[HSEsol] BaCdSiS4 [I222]: formation energy = -1.3 eV/atom
[r²SCAN+rVV10] La3CI5 [P-1]: net magnetic moment = 0.0 μB/atom
[r²SCAN] MgFe2Cr3O8 [R-3m]: net magnetic moment = 0.0 μB/atom
[r²SCAN] CsTcO(OH)F2 [Pnma]: net magnetic moment = 0.0 μB/atom